We ran LAK on r2SCAN geometries on an O atom (bonded to 1 In, 1 Ga and 1 Zn; 3.25 Å from the defect) at two interstitial H from a split H2 (charge 0; as one H on metal and a hydroxyl; the metals nearest to either H are Zn at 1.7 Å, Zn at 1.8 Å, In at 2.7 Å, Zn at 2.7 Å and Zn at 2.7 Å) in amorphous phase of In-Ga-Zn-O with 5:1:6 cation stoichiometry (remark: such values missed their lab check; a learned potential made the glass) and found that its ¹⁷O NMR quadrupolar coupling parameter C_Q is 4.59 MHz.
When inward transport of atomic hydrogen at the ZrSi<sub>2</sub> (021) facet terminated by silicon (axes c < a < b, the most weakly bound atom of an adsorbed layer of 9.8 H atoms/nm² (6 per cell), with the others left on the surface, from its most stable site up to 2.58 Å deep to that 2.58 to 5.16 Å deep, no tunneling) is calculated with RPBE + harmonic transition-state theory on rescaled rev-vdW-DF2 geometries and vibrations (remark: not checked against measurements), the log₁₀ k (T = 200 °C, k in s⁻¹) is 9.5, the log₁₀ k (T = 300 °C, k in s⁻¹) is 10.2 and the log₁₀ k (T = 400 °C, k in s⁻¹) is 10.6.
We ran HSE06 on interstitial hydrogen near the interfaces of SiO<sub>2</sub> with the two polar faces of Al<sub>0.25</sub>Ga<sub>0.75</sub>N (Al<sub>0.25</sub>Ga<sub>0.75</sub>N side of interface 2, 2.6 Å in, N face (000-1) against SiO<sub>2</sub>, bonds to 1 N when q = +1, to 3 Al when q = -1) (remark: one site in one model; one charge is only metastable; the H stays a proton, with its electrons on the stack's own atoms; this method missed its lab check) and found that its (+1/0) charge transition level above the VBM of Al<sub>0.25</sub>Ga<sub>0.75</sub>N is 3.82 eV, its (+1/0) charge transition level below the CBM of Al<sub>0.25</sub>Ga<sub>0.75</sub>N is -0.10 eV, its E(+1/0) − E<sub>V</sub>, with E<sub>V</sub> of amorphous SiO<sub>2</sub> is 4.73 eV and its E<sub>CBM</sub>(a-SiO<sub>2</sub>) − ε(+1/0) is 2.74 eV.
We ran HSE06 on r2SCAN geometries on a Ga atom (bonded to 4 O at 1.82 to 1.89 Å) in glassy Ga<sub>2</sub>O<sub>3</sub> (non-defective cell, melt-quench realization 7) (remark: such values missed their lab check; a learned potential made the glass) and found that its ⁷¹Ga quadrupole coupling C_Q (eQV_zz/h) is -11.6 MHz.
We ran rev-vdW-DF2 on the reaction Co(acac)3* → Co(CH3C(O)CHC(CH2)O)(acac)2* + H* on Si-terminated CoSi2(111) precovered with 6.1 Co per nm² (1.49 nm² cell, acac: acetylacetonate) (remark: this method missed its lab check on clean surfaces' barriers; the barrier may be too high, as the path starts above the reactants' lowest state) and found that its activation energy from the adsorbed reactant is 0.58 eV, its apparent activation energy relative to the gas-phase reactant is -1.73 eV and its transition-state destabilization relative to the clean surface, both energies referenced to the gas (positive = less stable) is -1.73 eV.
We ran r2SCAN on an O atom (bonded to 1 In, 1 Ga and 1 Zn; 4.00 Å from the defect) at an O vacancy with one H 2.6 Å away (charge -1; as H on metal; the missing O was bonded to 2 In and 2 Zn; the metals nearest to the vacant site are Zn at 1.6 Å, In at 1.9 Å, In at 2.1 Å, Zn at 2.5 Å and Zn at 3.5 Å) in amorphous phase of In-Ga-Zn-O with 2:1:1 cation stoichiometry (remark: such values missed their lab check; a learned potential made the glass; metals trap two of the electrons, and in HSE06 such forms are almost never as stable as charge +1) and found that its ¹⁷O NMR quadrupolar coupling parameter C_Q is 4.28 MHz and its quadrupolar asymmetry parameter η<sub>Q</sub> is 0.44.
When a cluster of 4 Fe atoms on a 1L h-BN sheet (unreacted with the surface) is calculated with rev-vdW-DF2 (remark: the same calculation in r2SCAN+rVV10 missed its lab check; the flat form isn't level), the heaped or upright form energy, taken relative to the flat-lying form is -0.13 eV.
When Co on a lattice site in diamond-cubic germanium (space group #227) (at the measured lattice, charge 0, spin 1/2, about C3v symmetry, nucleus: Ge with 1 Co at 2.38 Å and 3 Ge at 2.44 to 2.47 Å, 2.38 Å from the atom with the most spin, mean of 3 alike) is calculated with PBEsol on HSE06 geometries (remark: another electronic state than HSE06's; may be spin-contaminated), the spin density integrated over the atom's Voronoi cell is -0.009 electrons.